First-principles data

Calculations on monoclinic TiMgHo2O6 (P21/m) with PBEsol (remark: 4f moments left out) yield a net moment of 0.00 μB/atom.

Calculations on Rb2BeSiO4 (F-43m) with LDA yield an energy of formation of -2.73 eV/atom.

With r2SCAN, we obtain for NaIn2GaF6 (Fm-3m) an electronic permittivity by r2SCAN of 3.35.

Calculations on orthorhombic Pd2MgCa2 (Immm) with r2SCAN yield a phonon-limited resistivity at 300 K along the best direction in r2SCAN of 6.14 μΩ cm, a ratio of the highest to the lowest resistivity by direction in r2SCAN of 1.46, a phonon-limited resistivity at 77 K by Ziman's formula in r2SCAN of 1.27 μΩ cm, a rise of the phonon-limited resistivity with temperature at 300 K in r2SCAN of 0.356 % per K, a Drude lifetime of the electrons at 300 K in r2SCAN of 25.6 fs and a plasma energy in r2SCAN of 5.13 eV.

With r2SCAN, we obtain for Mn2AuZn (Fm-3m) a net moment of 0.00 μB/atom.

With r2SCAN, we obtain for orthorhombic TaKSiO5 (Imm2) (NM calculation) an energy of formation of -2.94 eV/atom.

With r2SCAN, we obtain for half-Heusler MgLiSb a volume of 24.3 Å³/atom.

Calculations on tetragonal In3Sr (I4/mcm) with r2SCAN+rVV10 yield a volume of 27.7 Å³/atom.

Calculations on tetragonal Ag15PdH2 (I4/mmm) with r2SCAN yield a volume of 15.6 Å³/atom.

With r2SCAN+rVV10, we obtain for TlZnMoO4(OH) (Pnma) an energy of formation of -1.70 eV/atom.

Calculations on trigonal AlAg5O2 (P-3m1) with r2SCAN yield a volume of 14.1 Å³/atom.

With HSE06, we obtain for trigonal WCs2O4 (P-3m1) a computed least direct gap of 6.18 eV.

With r2SCAN+rVV10 with independent particles and HSE06's gap, at long wavelengths, we obtain for orthorhombic CsBr2Cl (Pnma) a long-wave birefringence by independent particles of 0.581 and a long-wave refractive index by independent particles of 1.97.

Calculations on monoclinic CrGa2S4 (C2/m) with r2SCAN+rVV10 yield a density of 3.77 g/cm³, an energy above competing phases of 62 meV/atom and a cohesive energy of 4.00 eV/atom. Experiment gives CrGa2S4 (spinel, Fd-3m) a density of 4.31 g/cm³ (X-ray density).

Calculations on hexagonal CuKTe (P63/mmc) (temperature: 600, doping: 20) with r2SCAN yield a conductivity mass with 10²⁰ electrons per cm³ at 600 K of 0.31 mₑ, a complexity factor with 10²⁰ electrons per cm³ at 600 K of 1.8, a peak power factor with electrons at 600 K for 10 fs along the best axis of 51.1 μW/(cm K²), a conductivity mass with 10²⁰ holes per cm³ at 600 K of 0.44 mₑ, a complexity factor with 10²⁰ holes per cm³ at 600 K of 2.1 and a peak power factor with holes at 600 K for 10 fs along the best axis of 30.7 μW/(cm K²).

With r2SCAN+rVV10, we obtain for monoclinic NaRbSO4 (Cm) a volume of 15.5 Å³/atom.

With r2SCAN+rVV10, we obtain for tetragonal Zn2PI (I-42d) an energy of formation of -0.43 eV/atom.

With perturbation theory (r2SCAN), we obtain for monoclinic Be2ZnS3 (Cc) an electronic permittivity, as AMSET was given it of 5.1.

With r2SCAN+rVV10, we obtain for NiGe3P4 (I-42m) a density of 4.45 g/cm³, an energy above competing phases of 11 meV/atom and a cohesive energy of 4.08 eV/atom.

With Boltzmann equation in PET-MAD, on a structure that the potential relaxed and DFT didn't, we obtain for BaScSiP3 (Cmcm) (temperature: 300) a mean lattice thermal conductivity at 300 K by the Boltzmann equation in a learned potential of 3.81 W/(m K), a lattice thermal conductivity in its best direction at 300 K by the Boltzmann equation in a learned potential of 6.32 W/(m K), a lattice thermal conductivity in its worst direction at 300 K by the Boltzmann equation in a learned potential of 1.95 W/(m K), a ratio of the best direction's lattice thermal conductivity to the worst's at 300 K by the Boltzmann equation in a learned potential of 3.23, a mean lattice thermal conductivity with one isotope of each element at 300 K by the Boltzmann equation in a learned potential of 3.83 W/(m K) and a mean width of the phonons, as a share of their frequency, at 300 K by the Boltzmann equation in a learned potential of 1.7 %.

Calculations on CsCl-type KBr with r2SCAN+rVV10 yield an energy of formation of -1.95 eV/atom. In the lab, KBr (Fm-3m) shows a formation enthalpy of -393.8 kJ/mol (single crystal, 298.15 K, solution calorimetry).

Calculations on cubic Cu7Si3 (Im-3m) with r2SCAN yield an energy of formation of 0.14 eV/atom.

With G0W0 from r2SCAN, we obtain for Mg4ScO4N (I4/mmm) a least direct gap by G0W0 from r2SCAN of 2.70 eV and an excess of the least direct gap over the band gap by G0W0 from r2SCAN of 0.00 eV.

Calculations on tetragonal Ca4P2Se (I-42d) with r2SCAN yield a computed band gap of 2.14 eV.

With r2SCAN, we obtain for cubic ordered K0.75Na0.25F (Pm-3m) a volume of 17.5 Å³/atom.

Calculations on tetragonal NiCaPH (P4/nmm) with r2SCAN yield a volume of 14.2 Å³/atom.

Calculations on 2H-MoSe2 (P63/mmc) with r2SCAN+D4 yield a volume of 21.1 Å³/atom.

Calculations on RbBiF4 (P4/mmm) with r2SCAN yield a volume of 17.5 Å³/atom.

With r2SCAN+rVV10, we obtain for Rb6HgS4 (P63mc) a density of 3.83 g/cm³, an energy above competing phases of -33 meV/atom and a cohesive energy of 2.79 eV/atom. In the lab, Rb6HgS4 (P63mc) shows a density of 3.8 g/cm³ (hexagonal).

Calculations on trigonal CdRb6P (P3m1) with r2SCAN yield a phonon-limited resistivity at 300 K along the best direction of 5.48 μΩ cm, a ratio of the highest to the lowest resistivity by direction of 16.80, a phonon-limited resistivity at 77 K by Ziman's formula in r2SCAN of 1.82 μΩ cm, a rise of the phonon-limited resistivity with temperature at 300 K in r2SCAN of 0.34 % per K, a Drude lifetime of the electrons at 300 K in r2SCAN of 68.2 fs and a plasma energy in r2SCAN of 3.00 eV.

Calculations on orthorhombic ZnPdCa (Pnma) with r2SCAN yield a share of sunlight that a flat surface absorbs of 34 %, a plasmonic quality −ε1/ε2 at 633 nm of 0.54, a reflectance at 633 nm of 65 % and a transmittance of daylight through a film 10 nm thick of 31 %.

Calculations on hexagonal MoKO3F (P-6m2) with HSE06 yield a net moment of 0.00 μB/atom.